DFT results

PBEsol run on K2SbNbO6 (Pmm2, #25), -1% (100) biaxial strain finished: CBM effective mass = 0.25 mₑ
PBE run on NaLiSe (F-43m, #216), -2.25% (001) biaxial strain finished: CBM effective mass = 0.26 mₑ
PBE run on ordered Sn0.5Ge0.5O2 (Pmn2_1, #31) (remark: doubtful: the differences between the cells may be largely numerical noise or rounding) finished: CBM effective mass = 0.17 mₑ
LDA run on SnC (P6_3mc, #186) finished: CBM effective mass = 0.11 mₑ
LDA run on ScAl3N4 (P3m1), at 8 GPa finished: CBM effective mass = 0.88 mₑ
rev-vdW-DF2 run on In2GaAl3P2N4 (P1, #1) finished: CBM effective mass = 0.16 mₑ
WC run on ordered WSe1.5Te0.5, 2D form finished: CBM effective mass = 0.42 mₑ
WC run on 3C-GeC, (110)-plane biaxial strain: -2.25%, cell clamped out of plane finished: CBM effective mass = 0.32 mₑ
RPBE run on ordered In0.5Ga1.5O3 (Cm, #8) finished: CBM effective mass = 0.23 mₑ
r2SCAN+rVV10 run on Ba3Ti2O7 (Fmm2) finished: CBM effective mass = 0.89 mₑ
LDA run on Ge2SiN4 (Cc, #9), (100)-plane biaxial strain: +3%, cell clamped out of plane finished: CBM effective mass = 0.27 mₑ
r²SCAN run on InAl2P3 (P3m1) finished: CBM effective mass = 0.35 mₑ
r²SCAN run on MgLaLuO4 (I4mm, #107) finished: CBM effective mass = 0.55 mₑ
PBEsol run on ordered In0.5Al0.5Sb (P3m1, #156), -1.5% (0001) biaxial strain finished: CBM effective mass = 0.04 mₑ
PBE run on Mg2Zn2Si4P3N5 (P1, #1), ε_[100] = +1%, uniaxial finished: CBM effective mass = 0.60 mₑ
PBE run on In3Ga2Al2P7 (R3m) finished: CBM effective mass = 0.13 mₑ
PBEsol run on MnS (R-3m, #166), +2.4% (0001) biaxial strain finished: CBM effective mass = 0.77 mₑ
PBE run on SnGeSi6O16 (C2, #5), +1% (010) biaxial strain finished: CBM effective mass = 0.80 mₑ
AM05 run on VReS4, 2D form, in-plane εxx = εyy = +2% finished: CBM effective mass = 0.50 mₑ
PBE run on KLiNb2O6 (R3, #146) (remark: doubtful) finished: CBM effective mass = 2.21 mₑ
optB88-vdW run on TiO2 (P6_222, #180), +1% (10-10) biaxial strain finished: CBM effective mass = 1.21 mₑ; vs measured: unstrained TiO2 (anatase, I41/amd): electron mass 1 m_e (single crystal)
PBEsol run on SrTiO3 (Imma) finished: CBM effective mass = 0.58 mₑ; vs measured: SrTiO3 (phase not stated): electron mass 4.9 m_e (5.3e+20 carriers per cm³, 4.2 K, density-of-states, all ellipsoids, n-type hydrogen-reduced, magnetic susceptibility)
PBEsol run on Sr2CdWO6 (Imm2) (remark: doubtful) finished: CBM effective mass = 2.17 mₑ
PBEsol run on Y3Sc2InN6 (Pm) finished: CBM effective mass = 0.24 mₑ